| Compound | Symmetry | Case | Theory | Result |
|---|---|---|---|---|
| Zn4O3S (110) surface | No. 121 | top layer Zn2OS, then Zn and, on the other side, top layer Zn, then 2 O | DFT-r2SCAN | avg. surface energy γs 0.82 J m⁻²; energy of occupied surface states above the valence band maximum 0.11 eV; average isotropic surface stress (positive = tensile) -0.2 N/m |
| intermetallic HfIrSn (11-21) surface | No. 189 | top layer Ir, then Sn and, on the other side, top layer 2 Ir, then 2 Hf | DFT-r2SCAN | avg. surface energy γs 1.38 J m⁻²; average isotropic surface stress (positive = tensile) 2.5 N/m |